Simulation summary

Crystal; Symmetry; System; Functional; Remark; Result
NaPb3; P4/mmm; under biaxial strain of -2.25% in the (110) plane, other dimensions fixed; LDA; doubtful; "D(E) averaged from about 0.2 eV below to about 0.2 eV above EF 0.435 states/eV per atom; mean magnitude of the group velocity on the Fermi surface 6.643 10⁵ m/s; ΔE vs. the undeformed cell 6.824 meV atom⁻¹; average in-plane stress (tensile positive) -2.226 GPa"
ZrNb3C4; R-3m; under biaxial strain of +2% in the (0001) plane; PBEsol; -; "D(E) averaged from about 0.2 eV below to about 0.2 eV above EF 0.339 states/eV per atom; ΔE vs. the undeformed cell 15.36 meV atom⁻¹; average in-plane stress (tensile positive) 10.82 GPa"
NiAs-type niobium monosulfide; -; -; PBEsol; -; "D(E) averaged from about 0.2 eV below to about 0.2 eV above EF 0.652 states/eV per atom; mean magnitude of the group velocity on the Fermi surface 5.223 10⁵ m/s"
ScGe2InTe5; P3m1; at 1 GPa; rev-vdW-DF2; -; D(E) averaged from about 0.2 eV below to about 0.2 eV above EF 0.428 states/eV per atom
MnCoSeTe; P3m1; -; PBE; doubtful; "D(E) averaged from about 0.2 eV below to about 0.2 eV above EF 0.792 states/eV per atom; mean magnitude of the group velocity on the Fermi surface 3.129 10⁵ m/s; DOS spin polarization near EF 5.02 %; largest atomic spin magnetic moment 3.733 μB"
ZrTiSi2; P2_1/m; under biaxial strain of +1% in the (010) plane, other dimensions fixed; PBE; -; "D(E) averaged from about 0.2 eV below to about 0.2 eV above EF 0.327 states/eV per atom; ΔE vs. the undeformed cell 3.198 meV atom⁻¹; average in-plane stress (tensile positive) 3.171 GPa"
NbMoS4; P-6m2; under uniaxial strain of +0.5% in the [1-100] direction; PBE+D3(BJ); -; D(E) averaged from about 0.2 eV below to about 0.2 eV above EF 0.430 states/eV per atom
TlInP2; P4/mmm; -; PBEsol; -; "D(E) averaged from about 0.2 eV below to about 0.2 eV above EF 0.374 states/eV per atom; mean magnitude of the group velocity on the Fermi surface 8.413 10⁵ m/s"
MoAsI; R3m; uniaxial [1-100] strain of +2%, laterally clamped; LDA; -; "D(E) averaged from about 0.2 eV below to about 0.2 eV above EF 0.253 states/eV per atom; mean magnitude of the group velocity on the Fermi surface 3.391 10⁵ m/s; ΔE vs. the undeformed cell 4.405 meV atom⁻¹; uniaxial tensile stress (negative in compression) 3.020 GPa"
Sr2MnFeO6; P4/mmm; -; revPBE; -; "D(E) averaged from about 0.2 eV below to about 0.2 eV above EF 0.207 states/eV per atom; DOS spin polarization near EF 26.78 %; largest atomic spin magnetic moment 2.728 μB"
CdPt2; Fd-3m; -; revPBE; doubtful; D(E) averaged from about 0.2 eV below to about 0.2 eV above EF 0.758 states/eV per atom
AuAg2Sn; Ama2; -; PBEsol; -; D(E) averaged from about 0.2 eV below to about 0.2 eV above EF 0.271 states/eV per atom
HfZrSe4; Cmmm; at 4 GPa; PBE; -; D(E) averaged from about 0.2 eV below to about 0.2 eV above EF 0.081 states/eV per atom
YAl3Te4; I422; on the lattice of YIn3Te4; PBE; -; D(E) averaged from about 0.2 eV below to about 0.2 eV above EF 0.665 states/eV per atom
Zr4TaC5; I4/mmm; uniaxial [100] strain of +1.6%, laterally clamped; PBE; -; D(E) averaged from about 0.2 eV below to about 0.2 eV above EF 0.201 states/eV per atom
Sr2ZrRuO6; I4/m; -; PBEsol; -; "D(E) averaged from about 0.2 eV below to about 0.2 eV above EF 0.258 states/eV per atom; DOS spin polarization near EF -93.87 %"